Within rMS-RPBEl, a 2D sheet of orthorhombic Br1 I2 La1 in No. 63 (1-layer slab) is found to have a CBM depth below vacuum of 3.40 eV. The (100) face of tetragonal Ba1 F1 Mg1 P1 in No. 129 (8.6 Å thick) was studied in r2SCAN+D4+SOC, where its CBM depth below vacuum equals 2.07 eV. A 2D sheet of hexagonal Mo1 Se1 Te1 in No. 186 (1-layer slab) was studied in vdW-DF3-opt1 (remark: doubtful), where its CBM depth below vacuum equals 4.36 eV. A 2D sheet of Ga2 In6 Se7 Te1 was studied in BLYP (remark: doubtful), where its CBM depth below vacuum equals 4.08 eV. A 2D sheet of orthorhombic Br2 Lu1 S2 Sc1 in No. 25 (1-layer slab) was studied in r2SCAN (remark: doubtful), where its CBM depth below vacuum equals 4.43 eV. The (010) face of monoclinic Cd3 S3 Te2 Zn2 in No. 8 (8.3 Å thick) was studied in vdW-DF2, where its CBM depth below vacuum equals 4.43 eV. The (11-20) face of hexagonal Ga1 Na1 Si1 in No. 194 (8.2 Å thick) was studied in r2SCAN+D3(BJ), where its CBM depth below vacuum equals 3.60 eV. Within HISS, the (101) surface of MgGa2Te4 in I-42m (10.7 Å film) is found to have a CBM depth below vacuum of 4.01 eV. The (100) face of orthorhombic As1 P1 Sr2 Zn1 in No. 36 (8.4 Å thick) was studied in GAM, where its CBM depth below vacuum equals 2.62 eV. The (110) face of tetragonal C1 Cd1 N2 in No. 122 (3.4 Å thick) was studied in PBEsol, where its CBM depth below vacuum equals 2.94 eV. The (010) face of double perovskite Ca2CoTeO6 (5.6 Å thick) was studied in r2SCAN+rVV10, where its CBM depth below vacuum equals 4.87 eV. Within PBEsol, the (100) surface of La2FeAlO6 in I4/m (8.1 Å film) (remark: not the ground state) is found to have a CBM depth below vacuum of 4.50 eV. The (010) face of monoclinic Hf1 Mg3 N6 Ti2 in No. 12 (13.8 Å thick) was studied in r2SCAN, where its CBM depth below vacuum equals 3.57 eV. Within rev-vdW-DF2, a 2D sheet of rhombohedral H1 Nb1 S2 in No. 160 (1-layer slab) is found to have a CBM depth below vacuum of 4.48 eV. The (010) face of monoclinic Cu1 S1 Te1 Y1 in No. 14 (7.4 Å thick) was studied in HSE06, where its CBM depth below vacuum equals 3.99 eV. A 2D sheet of rhombohedral Al1 Si1 Te1 in No. 166 (2 layers thick) was studied in rVV10, where its CBM depth below vacuum equals 3.62 eV. The (010) face of monoclinic ordered InCl0.6I0.4 in No. 12 (9.5 Å thick) was studied in r2SCAN, where its CBM depth below vacuum equals 2.95 eV. Within r2SCAN, the (110) face of cubic F6 Ge1 Tl2 in No. 225 (9.0 Å thick) is found to have a CBM depth below vacuum of 2.84 eV. Within r2SCAN, the (11-20) face of rhombohedral ordered Ga0.5Al0.5Bi in No. 160 (11.2 Å thick) is found to have a CBM depth below vacuum of 4.05 eV. Within r2SCAN, the (11-20) surface of Hf2TiSiC4 in P3m1 (5.1 Å film) is found to have a CBM depth below vacuum of 2.62 eV. Within HSE06, the (100) face of tetragonal Ca1 Cu2 Ge1 S4 in No. 121 (8.7 Å thick) is found to have a CBM depth below vacuum of 3.58 eV. The (101) surface of tetragonal TlS in I4/mcm (7.7 Å film) was studied in HSE06@PBE, where its CBM depth below vacuum equals 3.46 eV. Within LDA, the (010) face of monoclinic As4 B1 Ga2 In1 in No. 8 (3.9 Å thick) is found to have a CBM depth below vacuum of 3.99 eV. A thin (100)-oriented layer of Al2 Ca1 Se4 (film thickness ~7 Å, plane indexed on the ordered lattice, Te replacing the outermost Se atoms) was studied in HSE06, where its CBM depth below vacuum equals 3.09 eV. The (100) face of tetragonal Al1 Ca1 Si1 in No. 109 (4.2 Å thick) was studied in PBEsol, where its CBM depth below vacuum equals 3.03 eV. Within SCAN+rVV10, a thin (110)-oriented layer of As2 Cs2 In2 S1 (film thickness ~12 Å, plane indexed on the ordered lattice, K replacing the outermost Cs atoms) is found to have a CBM depth below vacuum of 2.63 eV. The neutral S_{Sn} defect in a sheet of Hf1 S1 Se3 Sn1 (calculated in a cell of 24 atoms) was studied in HSE06 (remark: doubtful), where its CBM depth below vacuum equals 5.15 eV. A 2D sheet of monoclinic ordered PtS0.5Se1.5 in No. 8 (2 layers thick) was studied in LDA (remark: doubtful), where its CBM depth below vacuum equals 5.16 eV. The (100) face of orthorhombic H1 K1 Pd1 in No. 63 (10.9 Å thick) was studied in HISS+SOC, where its CBM depth below vacuum equals 2.07 eV. Within PBEsol, the (110) face of brannerite UTi2O6 (6.8 Å thick) is found to have a CBM depth below vacuum of 3.95 eV. The (100) surface of Cd3SnSe4 in I-42m (12.5 Å film) was studied in AM05, where its CBM depth below vacuum equals 4.61 eV. Within r2SCAN, the (100) face of orthorhombic Au1 Na1 O2 in No. 63 (7.2 Å thick) is found to have a CBM depth below vacuum of 3.62 eV.